DFT results

[r2SCAN meta-GGA] cubic ReNiBa2O6 [Fm-3m]: mass per unit volume = 7.85 g/cc, formation energy with respect to competing phases = 31 meV per atom, E_coh = 5.64 eV per atom, density of states at the Fermi energy = 0.50 per eV per atom
[r2SCAN+rVV10] PO2Br [P41]: mass per unit volume = 3.31 g/cc, formation energy with respect to competing phases = 54 meV per atom, E_coh = 4.25 eV per atom
[DFT (PBE)] YNiO3 [Pnma]: mass per unit volume = 6.03 g/cc, formation energy with respect to competing phases = 4 meV per atom, E_coh = 5.85 eV per atom
[rev-vdW-DF2] orthorhombic DySI [Pmmn]: mass per unit volume = 5.28 g/cc, formation energy with respect to competing phases = 8 meV per atom [experiment: DySI (hexagonal): density = 5.23 g/cm³ (X-ray density)]
[DFT (PBE)] Cs3K3BiAs [P-6m2]: mass per unit volume = 3.33 g/cc, formation energy with respect to competing phases = 38 meV per atom, E_coh = 1.59 eV per atom, density of states at the Fermi energy = 0.07 per eV per atom
[r2SCAN meta-GGA] orthorhombic RhCeGe [Pnma]: mass per unit volume = 8.96 g/cc, formation energy with respect to competing phases = 25 meV per atom, E_coh = 5.38 eV per atom, density of states at the Fermi energy = 0.45 per eV per atom
[DFT (PBE)] hexagonal In2Ni6MnGe4 [P6/mmm]: mass per unit volume = 8.25 g/cc, formation energy with respect to competing phases = 84 meV per atom, E_coh = 4.17 eV per atom, density of states at the Fermi energy = 0.60 per eV per atom
[r2SCAN meta-GGA] tetragonal PdCs2Cl2F4 [I4/mmm]: mass per unit volume = 4.22 g/cc, formation energy with respect to competing phases = 21 meV per atom, E_coh = 3.32 eV per atom
[r2SCAN+U] cubic U2KO6 [Fm-3m]: mass per unit volume = 6.70 g/cc, formation energy with respect to competing phases = 44 meV per atom
[r2SCAN meta-GGA] monoclinic NpF4 [C2/m]: mass per unit volume = 6.78 g/cc, E_coh = 5.50 eV per atom [experiment: NpF4 (monoclinic, ZrF4 type, C2/c): density = 6.8 g/cm³]
[r2SCAN+U] orthorhombic MnCo3O4 [Pmn2_1]: mass per unit volume = 5.01 g/cc, formation energy with respect to competing phases = 6 meV per atom
[DFT (PBE)] orthorhombic B2O3 [Pna2_1]: mass per unit volume = 1.77 g/cc, E_coh = 6.74 eV per atom [experiment: B2O3 (amorphous): density = 1.81 g/cm³ (298 K); B2O3 (phase not stated): cohesive energy = 6.18 eV per atom]
[r2SCAN meta-GGA] cubic CrNiKF6 [F-43m]: mass per unit volume = 3.66 g/cc, formation energy with respect to competing phases = 17 meV per atom, E_coh = 4.42 eV per atom
[DFT (PBE)] MnCo2 [Fd-3m]: mass per unit volume = 7.82 g/cc, formation energy with respect to competing phases = 100 meV per atom, E_coh = 4.56 eV per atom, density of states at the Fermi energy = 1.15 per eV per atom
[r2SCAN+rVV10] Ca2La2C [R-3m]: mass per unit volume = 3.73 g/cc, E_coh = 4.23 eV per atom, density of states at the Fermi energy = 0.83 per eV per atom
[r2SCAN meta-GGA] SrMn3O4 [Pm-3m]: mass per unit volume = 5.24 g/cc, formation energy with respect to competing phases = 242 meV per atom, E_coh = 4.81 eV per atom